DFT results

HSE06@PBE predicts that Na2S2Zn (Ibam) has a theoretical largest energy gap near the Fermi level of 3.414 eV and a theoretical HOMO-LUMO gap of 3.414 eV. GGA-PBEsol gives a neutral N vacancy (5-fold site) in Al2N3Y (Cmc21) (periodic cell with 36 atoms) a theoretical largest energy gap near the Fermi level of 1.379 eV and a theoretical HOMO-LUMO gap of 0.000 eV.